{"formula": "a-SiO2 slab with 4.1 surface OH per nm²", "case": "tricarbonyl(trimethylenemethane)ruthenium adsorbed on a full inhibitor layer of benzoic acid (bound by PhCOOH + OH* → C7H5O2* + H2O; 3.4 per nm²), less one molecule per cell,, 1.45 nm² supercell, gas pressure 10 Pa", "xc": "transition-state theory on ωB97M-V//r2SCAN+rVV10", "remark": "not checked against measurements; one patch of a glass that a learned potential made; the slab has a lower form; with estimated vibrations", "base-10 logarithm of the equilibrium fractional coverage of the intact adsorbate at 250 °C, without reactions": -5.9}